| crystal | space group | theory | ⟨ε$_{∞}$⟩ | n$_{∞}$ (orientational average) |
|---|---|---|---|---|
| Mg2Zn2SeTe3 | Cm | r2SCAN+D3(BJ)-ATM | 6.043 | 2.458 |